Formula	Symmetry	Theory	Remark	ΔE_mix vs. P6/mmm MgB2 and P6/mmm CdB2 [meV atom⁻¹]
MgCd3B8	P6/mmm	r²SCAN+D4	doubtful: it includes the strain energy of another functional's geometry	14.79
Mg3CdB8	P6/mmm	r²SCAN+D4	doubtful: it includes the strain energy of another functional's geometry	12.53